Calculated properties

N2S3Cl2 [P2_1, #4], two-dimensional (2D) nanosheet, 2 layers / HSE03 (remark: doubtful) / ionisation energy 6.45 eV
MgCd2Zn3S6 [P31m], (10-10) surface, 11.7 Å film / AM05 / ionisation energy 6.14 eV
ilmenite-type ZnTiO3 (10-11) [R-3, #148], 8.4 Å film / PBEsol / ionisation energy 6.71 eV
CaZnAs (001) [C2/m, #12], 12.7 Å film / HISS / ionisation energy 3.42 eV
Zn4STe3 (100) [I-42m, #121], 5.9 Å film / PBEsol / ionisation energy 5.43 eV
Hf2ZrS4Te2 [C2/m, #12], two-dimensional (2D) nanosheet, 1 layer / r²SCAN+D3(BJ) / ionisation energy 5.22 eV
Mg2SeTe (110) [I-42d, #122], 4.4 Å film / r2SCAN / ionisation energy 6.40 eV
CuWO4 (001) [P2_1/c, #14], 5.3 Å film / HSE06 (remark: not the ground state) / ionisation energy 8.62 eV
CaTaNO2 (100) [I4/mcm, #140], 8.1 Å film / SOGGA / ionisation energy 4.87 eV
SrYAuSe3 (010) [P2_1/m, #11], 4.1 Å film / HSE06 / ionisation energy 5.57 eV
double perovskite La2MnNiO6 (010) [P2_1/c, #14], 5.4 Å film / r²SCAN+rVV10 / ionisation energy 5.25 eV
BeO (110) [F-43m, #216], 10.8 Å film / r2SCAN / ionisation energy 7.54 eV
Cu2GeS3 [Imm2], (100) surface, 3.7 Å film / r²SCAN+SOC / ionisation energy 5.04 eV
ZrMoO4 (110) [I4_1/amd, #141], 7.0 Å film / HISS / ionisation energy 5.45 eV
FrNaH2 (100) [P4/nmm, #129], 9.0 Å film / MS-PBEl / ionisation energy 3.73 eV
perovskite CaFeO3 (100) [Pnma, #62], 5.3 Å film / r²SCAN+rVV10 / ionisation energy 6.13 eV